[r2SCAN] RuSi2O6 in P2_1, no. 4: maximum local magnetic moment = 1.10 μB, saturation magnetization = 0.00 T, magnitude of the spin polarisation P at the Fermi energy = 0.00 %
[r2SCAN] Sn2ZnV2 in Amm2, no. 38: maximum local magnetic moment = 2.41 μB, saturation magnetization = 0.00 T, magnitude of the spin polarisation P at the Fermi energy = 0.00 %, energy advantage of parallel spin alignment over the best alternative arrangement = -247 meV per magnetic atom
[r2SCAN] VLa6N in Cmcm, no. 63: maximum local magnetic moment = 0.81 μB, saturation magnetization = 0.00 T, magnitude of the spin polarisation P at the Fermi energy = 0.00 %
[r2SCAN+U] Ce2CsCl6 in C2, no. 5 (remark: the magnetic order is undecided): maximum local magnetic moment = 1.34 μB, saturation magnetization = 0.11 T, energy advantage of parallel spin alignment over the best alternative arrangement = 0.0 meV per magnetic atom
[r2SCAN] Hf2Zr2Mo3Mn5 in R-3m: maximum local magnetic moment = 3.36 μB, saturation magnetization = 0.00 T, magnitude of the spin polarisation P at the Fermi energy = 0.00 %
[r2SCAN] BaFe2P4 in I4/mmm (remark: the magnetic order is undecided): maximum local magnetic moment = 1.47 μB, saturation magnetization = 0.00 T, magnitude of the spin polarisation P at the Fermi energy = 0.00 %, energy advantage of parallel spin alignment over the best alternative arrangement = -3 meV per magnetic atom
[r2SCAN] Zr3C in Pnma, no. 62 (remark: the magnetic order is undecided): maximum local magnetic moment = 0.09 μB, saturation magnetization = 0.09 T, magnitude of the spin polarisation P at the Fermi energy = 4 %
[r2SCAN+U] V3As2O9 in P2_1, no. 4: maximum local magnetic moment = 0.73 μB, saturation magnetization = 0.20 T, energy advantage of parallel spin alignment over the best alternative arrangement = 1 meV per magnetic atom
[r2SCAN] Pd6Co2B in P-3m1, no. 164 (remark: the magnetic order is undecided): maximum local magnetic moment = 2.20 μB, saturation magnetization = 0.00 T, magnitude of the spin polarisation P at the Fermi energy = 0.00 %, energy advantage of parallel spin alignment over the best alternative arrangement = -3 meV per magnetic atom
[r2SCAN] GaCoMn4 in P4_2/mmc, no. 131: maximum local magnetic moment = 3.57 μB, saturation magnetization = 0.00 T, magnitude of the spin polarisation P at the Fermi energy = 0.00 %, energy advantage of parallel spin alignment over the best alternative arrangement = -180 meV per magnetic atom
[r2SCAN+U] CoCaO2 in P6_3mc, no. 186: maximum local magnetic moment = 2.41 μB, saturation magnetization = 0.00 T, energy advantage of parallel spin alignment over the best alternative arrangement = -5 meV per magnetic atom
[r2SCAN] Co3Pd2O7 in P3: maximum local magnetic moment = 2.53 μB, saturation magnetization = 0.11 T, magnitude of the spin polarisation P at the Fermi energy = 56 %, energy advantage of parallel spin alignment over the best alternative arrangement = 4 meV per magnetic atom
[r2SCAN] In3Ti4B2 in Cmmm, no. 65 (remark: the magnetic order is undecided): maximum local magnetic moment = 0.51 μB, saturation magnetization = 0.00 T, magnitude of the spin polarisation P at the Fermi energy = 0.00 %, energy advantage of parallel spin alignment over the best alternative arrangement = -3 meV per magnetic atom
[r2SCAN] Co2CuSe2 in P-4m2, no. 115: maximum local magnetic moment = 2.07 μB, saturation magnetization = 0.00 T, magnitude of the spin polarisation P at the Fermi energy = 0.00 %, energy advantage of parallel spin alignment over the best alternative arrangement = -10 meV per magnetic atom
[r2SCAN] FeAuSi2 in P2/c: maximum local magnetic moment = 0.53 μB, saturation magnetization = 0.00 T, magnitude of the spin polarisation P at the Fermi energy = 3 %, energy advantage of parallel spin alignment over the best alternative arrangement = -5 meV per magnetic atom
[r2SCAN] Fe2Mn5S8 in P2, no. 3: maximum local magnetic moment = 4.13 μB, saturation magnetization = 0.18 T, energy advantage of parallel spin alignment over the best alternative arrangement = -303 meV per magnetic atom